Calculated properties

## GaIrSi (P2/m), 1:1 superlattice
PET-OMAD-S (machine-learned potential) results
bulk modulus: 169 GPa

## AgAuMg₂Y₄ (P4/mmm), 1:1 superlattice
HSE results
remark: doubtful: it includes the strain energy of another functional's geometry
formation energy: -0.34 eV per atom